{"formula": "monoclinic Hf3VZn8", "sg": "Cm, monoclinic", "case": "Al_Zn center (site 2 of 4), substituted fraction x = 1/24", "xc": "PBEsol+DMFT", "max. long-lived d moment (PM state) [Bohr magnetons]": 2.753, "instantaneous d-shell moment (maximum over sites) [Bohr magnetons]": 3.126}